With rev-vdW-DF2, we obtain for Ta(CH3O)2(NH) adsorbed on N-terminated ε-TaN(10-11) a shortest bond from adsorbate Ta to surface N of 2.12 Å, a shortest bond from adsorbate Ta to surface Ta of 2.76 Å, a shortest bond from adsorbate O to surface Ta of 2.14 Å, a shortest bond from adsorbate N to surface Ta of 2.19 Å, a longest Ta-O bond length within the adsorbate of 2.06 Å and a longest C-O bond length within the adsorbate of 1.44 Å.